Simulation summary

According to hybrid DFT (HSE06), a Hf_{Y} center in YIrBi [P31m] (site fraction 1/9) (remark: doubtful: it includes the strain energy of another functional's geometry) has a substitutional energy of 0.5 eV.

According to DFT-PBEsol, an In_{Zn} center (site 2 of 3) in Y6Zn5Sn [C2/m] (site fraction 1/10) has a substitutional energy of -0.4 eV.

At the DFT (LDA) level, a Sb_{Ga} center in chalcopyrite CuGaTe2 [I-42d] (site fraction 1/10) (remark: doubtful: it includes the strain energy of another functional's geometry) shows a substitutional energy of 1.9 eV.

According to r2SCAN+rVV10, a Sc_{Pb} center in α-PbO2 (site fraction 1/8) has a substitutional energy of -5.3 eV.

According to DFT (LDA), a W_{Nb} center in Sc2NbSi2 [P4/mbm] (site fraction 1/6) (remark: doubtful: it includes the strain energy of another functional's geometry) has a substitutional energy of 0.5 eV.

At the rVV10 level, a Fe_{Ta} center (site 1 of 2) in 6R-TaS2 [R3m] (site fraction 1/8) shows a substitutional energy of 1.8 eV.

According to DFT-PBEsol, a F_{O} center (site 2 of 3) in Ru2O5 [C2/c] (site fraction 1/20) has a substitutional energy of -1.1 eV.

At the PET-OMat-S (machine-learned potential) level, a W_{Co} center in fcc Co (site fraction 1/27) shows a substitutional energy of 0.5 eV.

At the SevenNet-0 (machine-learned potential) level, a Cu_{Rh} center in ZrRhAu [I4mm] (site fraction 1/9) shows a substitutional energy of 0.8 eV.

At the DFT-PBEsol level, a Lu_{Au} center in TiAu2 [I4/mmm] (site fraction 1/18) shows a substitutional energy of 1.4 eV.

At the hybrid DFT (HSE06) level, a Rh_{Fe} center in RbFe2Te3 [C2221] (site fraction 1/8) (remark: doubtful: it includes the strain energy of another functional's geometry) shows a substitutional energy of 0.2 eV.

According to r2SCAN+rVV10, Ge substituting for Ga in Ti3GaCN [P-3m1] (1 in 8) (remark: doubtful: it includes the strain energy of another functional's geometry) has a substitutional energy of -0.2 eV.

According to vdW-DF3-opt1, an Al_{Sn} center (site 4 of 6) in Sn2GeSi [Pm] (site fraction 1/12) (remark: doubtful: it includes the strain energy of another functional's geometry) has a substitutional energy of 0.0 eV.

At the hybrid DFT (HSE06) level, a Mn_{Al} center (next to 6 Al and 8 Ru) in Ru2Al3 [I4/mmm] (site fraction 1/15) shows a substitutional energy of 1.5 eV.

According to DFT (r2SCAN), a Rh_{Ir} center in Mn4IrCoSi2 [P-4m2] (site fraction 1/4) (remark: doubtful) has a substitutional energy of -0.2 eV.

At the r2SCAN+SOC level, a Sc_{Sn} center in ζ′-Au5Sn (site fraction 1/4) (remark: doubtful) shows a substitutional energy of -2.6 eV.

At the r2SCAN+rVV10 level, a Li_{Si} center in X1-Lu2SiO5 (site fraction 1/4) shows a substitutional energy of 9.5 eV.

At the hybrid DFT (HSE06) level, a P_{S} center in SnS [P21/m] (site fraction 1/16) (remark: doubtful: it includes the strain energy of another functional's geometry) shows a substitutional energy of 1.6 eV.

According to DFT (LDA), Hg substituting for In (site 1 of 2) in Pd12CuIn3 [P4/mmm] (1 in 6) (remark: doubtful: it includes the strain energy of another functional's geometry) has a substitutional energy of 1.3 eV.

According to DFT-PBEsol, a Pt_{Cu} center (site 4 of 4) in Ag3Cu2 [P4mm] (site fraction 1/16) has a substitutional energy of -0.6 eV.

According to DFT-PBEsol, a Si_{Bi} center in KBiO2 [C2/c] (site fraction 1/8) has a substitutional energy of -2.9 eV.

At the PET-OMat-S (machine-learned potential) level, an Ag_{Sr} center in BaSrSnO4 [Cmcm] (site fraction 1/6) shows a substitutional energy of 6.1 eV.

According to hybrid DFT (HSE06), a Hg_{In} center (site 2 of 2) in In3AlAs2Sb2 [Amm2] (site fraction 1/12) (remark: doubtful: it includes the strain energy of another functional's geometry) has a substitutional energy of 1.2 eV.

At the DFT (r2SCAN) level, a Zn_{Au} center (next to 2 Si) in Ba2Au3Si [Pmm2] (site fraction 1/12) shows a substitutional energy of 0.7 eV.

At the DFT (r2SCAN) level, Ir substituting for Zn in spinel ZnGa2O4 [Fd-3m] (1 in 4) shows a substitutional energy of 6.1 eV.

At the DFT-PBEsol level, a Ga_{Al} center (12-fold site) in Al3C [R-3m] (site fraction 1/21) shows a substitutional energy of -0.2 eV.

According to WC, a Ca_{Nb} center in L21 NbRu2Al (site fraction 1/8) (remark: doubtful: it includes the strain energy of another functional's geometry) has a substitutional energy of 2.7 eV.

At the DFT (r2SCAN) level, a S_{O} center (next to 1 Lu and 2 Ta) in LuTaO4 [C2/m] (site fraction 1/24) shows a substitutional energy of 4.1 eV.

According to hybrid DFT (HSE06), a Cd_{Ga} center (site 2 of 2) in InGa3As2Sb2 [C2] (site fraction 1/12) has a substitutional energy of 1.0 eV.

According to SevenNet-0 (machine-learned potential), a Pb_{Sb} center in Pd6SiSb2 [P31m] (site fraction 1/12) has a substitutional energy of 0.5 eV.

At the DFT (LDA) level, a Pb_{In} center in Ti5In2N3 [R-3m] (site fraction 1/8) (remark: doubtful: it includes the strain energy of another functional's geometry) shows a substitutional energy of 0.6 eV.

At the r2SCAN+D3(BJ) level, a S_{N} center in Ga5NPAs3 [Imm2] (site fraction 1/5) shows a substitutional energy of -2.1 eV.